Simulation summary

Ge2 Pb3 Si1 (P3m1); r2SCAN; electronic DOS in a window of about ±0.4 eV centered on the Fermi energy 0.140 states/eV per atom
Al1 C4 Nb6 Si1 (P6̄m2), Pb substitutional on Al (Pb(Al)), 1 in every 4 substituted; PBE; electronic DOS in a window of about ±0.4 eV centered on the Fermi energy 0.425 states/eV per atom
HfZr2MoB8 (Pmmm); r2SCAN; electronic DOS in a window of about ±0.4 eV centered on the Fermi energy 0.241 states/eV per atom
Al2 Ga1 (P3̄m1), Zn substitutional on Ga (Zn(Ga)), 1 in every 9 substituted; PBEsol (remark: doubtful); electronic DOS in a window of about ±0.4 eV centered on the Fermi energy 0.338 states/eV per atom
Sr2ZrRuO6 (I4/m), N substituting for O (6-fold site), 16.7% N; PBEsol; electronic DOS in a window of about ±0.4 eV centered on the Fermi energy 0.385 states/eV per atom; degree of spin polarisation around E_F 6.49 %; total magnetic moment per cell 1.881 Bohr magnetons; highest spin magnetic moment among all atomic sites 0.744 Bohr magnetons
Au1 Mn1 Sn1 (F4̄3m), Zn substitutional on Mn (Zn(Mn)), 12.5% Zn doping; PBEsol; electronic DOS in a window of about ±0.4 eV centered on the Fermi energy 0.324 states/eV per atom; degree of spin polarisation around E_F 20.91 %; total magnetic moment per cell 28.14 Bohr magnetons; highest spin magnetic moment among all atomic sites 3.909 Bohr magnetons
Ni2 O4 Zn1 (I4₁/a); r2SCAN; electronic DOS in a window of about ±0.4 eV centered on the Fermi energy 0.436 states/eV per atom; degree of spin polarisation around E_F 99.97 %; highest spin magnetic moment among all atomic sites 0.946 Bohr magnetons
Co1 Ni1 Si4 (R3̄m), neutral Ni monovacancy (V(Ni)), simulation box of 24 atoms; LDA; electronic DOS in a window of about ±0.4 eV centered on the Fermi energy 0.267 states/eV per atom
N5 Nb4 Ta1 (P6̄m2), neutral Nb on the Ta site (Nb(Ta)), simulation box of 40 atoms; r2SCAN; electronic DOS in a window of about ±0.4 eV centered on the Fermi energy 0.092 states/eV per atom
Ag1 Au2 Pd3 (Amm2); PBEsol; electronic DOS in a window of about ±0.4 eV centered on the Fermi energy 0.597 states/eV per atom
niobium diselenide, freestanding sheet; PBEsol; electronic DOS in a window of about ±0.4 eV centered on the Fermi energy 0.709 states/eV per atom
Ti3AlC (R-3m), N substituting for C, 1 in 7; PBEsol; electronic DOS in a window of about ±0.4 eV centered on the Fermi energy 0.678 states/eV per atom